DFT results

Formula & Symmetry & Theory & 450 nm reflectance [%] & 550 nm reflectance [%] & 633 nm reflectance [%] & 650 nm reflectance [%] \\
\hline
hexagonal SnGaTi$_{4}$C$_{2}$ & P-6m2 & DFT (r2SCAN) & 43 & 49 & 51 & 52 \\
YHf4S8 & R-3m & DFT (r2SCAN) & 28 & 21 & 14 & 12 \\
LaRh5Sb2 & Immm & DFT (r2SCAN) & 52 & 60 & 61 & 60 \\
orthorhombic AgLaSrSi$_{3}$ & Fmmm & DFT (r2SCAN) & 43 & 45 & 38 & 37 \\
SrCu6Al6 & Immm & DFT (r2SCAN) & 59 & 58 & 58 & 60 \\
monoclinic Ga$_{2}$Cu$_{4}$La$_{3}$ & C2/m & DFT (r2SCAN) & 48 & 55 & 60 & 61 \\
monoclinic Au$_{3}$PtIr$_{2}$La$_{6}$ & C2/m & DFT (r2SCAN) & 32 & 60 & 74 & 73 \\
orthorhombic IrRh$_{5}$Hf$_{2}$ & Pbam & DFT (r2SCAN) & 52 & 50 & 66 & 66 \\